* NaCO3 in R-3c: TM computed electronic band gap 0.00 eV
* LiTiRhPb in F-43m: PBEsol+DMFT largest screened d-shell local moment in the paramagnetic phase 0.000 Bohr magnetons, largest unscreened (instantaneous) d-shell local moment 1.641 Bohr magnetons